DFT results

According to MACE-MPA-0 (machine-learned potential), Pb6HgSe3Te4 in R3m has a formation energy of -0.30 eV/atom. According to AM05, orthorhombic CaLaRuCu in Amm2 has a formation energy of -0.03 eV/atom. At the MS-PBEl level, orthorhombic ordered ZnS0.5Se0.25Te0.25 in Amm2 shows a formation energy of -0.59 eV/atom. According to PBEsol+SOC, cubic LiAg in Fd-3m (remark: doubtful: it includes the strain energy of another functional's geometry) has a formation energy of -0.14 eV/atom. According to HSE06, Ca2ZnTe3 in P6322 has a formation energy of -1.22 eV/atom. According to LDA, CsRhTe2 in R-3m (remark: doubtful: it includes the strain energy of another functional's geometry) has a formation energy of -0.59 eV/atom. According to PBEsol, monoclinic In3Ga3Sb5P in Cm has a formation energy of -0.08 eV/atom. At the SOGGA11 level, monoclinic Hf4NbMoC6 in C2/m shows a formation energy of -1.05 eV/atom. According to r2SCAN, SrCaRh4Sn4 in Cmmm has a formation energy of -0.65 eV/atom. At the SevenNet-0 (machine-learned potential) level, tetragonal ordered Mg0.25Cd0.25Zn0.5S in P-42m shows a formation energy of -0.90 eV/atom. At the revTPSS level, rhombohedral Ge3C in R3m (remark: doubtful: it includes the strain energy of another functional's geometry) shows a formation energy of 0.53 eV/atom. At the PBEsol level, cubic Co2Al3Si in Pn-3m shows a formation energy of -0.37 eV/atom. According to optB88-vdW, hexagonal Ti3Ru2CoAl3 in P-62m has a formation energy of -0.57 eV/atom. According to r2SCAN, scheelite-type BaWO4 in I41/a (started as I41/a) has a formation energy of -2.88 eV/atom. In the lab, it shows a formation enthalpy of -407.7 kcal/mol (298 K). According to PBEsol, TaNiSi in F-43m has a formation energy of -0.38 eV/atom. At the SG4 level, Al5Ge in Cmmm shows a formation energy of 0.03 eV/atom. According to r²SCAN-L, Ni2AuCu in P4/mmm has a formation energy of 0.09 eV/atom. At the LDA level, orthorhombic Mg2ZnO3 in Immm (remark: doubtful: it includes the strain energy of another functional's geometry) shows a formation energy of -2.79 eV/atom. According to PET-MAD-S 1.6 (machine-learned potential), orthorhombic PdTeSe in Pmn2_1 has a formation energy of -0.29 eV/atom. At the MACE-MPA-0 (machine-learned potential) level, Ba2FeGa in R3m shows a formation energy of 0.01 eV/atom. According to MACE-MPA-0 (machine-learned potential), trigonal BaMgAu2Al2 in P-3m1 has a formation energy of -0.58 eV/atom. At the HSE06 level, tetragonal SnMo2CGe2 in I-4m2 shows a formation energy of 0.54 eV/atom. According to LDA+SOC, trigonal Lu2C in P-3m1 (remark: doubtful: it includes the strain energy of another functional's geometry) has a formation energy of -0.31 eV/atom. According to PBEsol, rhombohedral ordered GaTe0.5S0.5 in R3m has a formation energy of -0.27 eV/atom. At the LDA level, Rb2CdO2 in Ibam shows a formation energy of -1.24 eV/atom. At the PET-OMat-S (machine-learned potential) level, cubic InSnAs in F-43m shows a formation energy of 0.20 eV/atom. At the r2SCAN level, orthorhombic strontium molybdate in Cmcm shows a formation energy of -2.71 eV/atom. In the lab, SrMoO4 (I41/a) shows a formation enthalpy of -370 kcal/mol (298 K). At the PET-OMat-S (machine-learned potential) level, orthorhombic Sc2InN3 in Cmcm shows a formation energy of -1.19 eV/atom. At the r2SCAN level, tetragonal TiMoN in P4/nmm shows a formation energy of -1.19 eV/atom. At the LAK level, cubic VSi in P2_13 shows a formation energy of -0.40 eV/atom. According to OFR2, rhombohedral ordered Cd0.6Hg0.4Te in R3m (remark: doubtful: it includes the strain energy of another functional's geometry) has a formation energy of -0.35 eV/atom. According to rSCAN, trigonal NaGaS2 in P-3m1 has a formation energy of -1.03 eV/atom.